| compound | symmetry | method | remark | formation energy [eV/atom] |
|---|---|---|---|---|
| Ta2TiGeSi5 | C2, no. 5 | HSE06 | doubtful: it includes the strain energy of another functional's geometry | -0.52 |
| Na2ZnSnSTe3 | Cm | HSE06 | doubtful: it includes the strain energy of another functional's geometry | -0.65 |
| CaSiN2 (calcium silicon nitride) | I-42d, no. 122 | SCAN | - | -1.48 |
| In3SeS | P2/m, no. 10 | PET-OMAD-S (machine-learned potential) | - | -0.38 |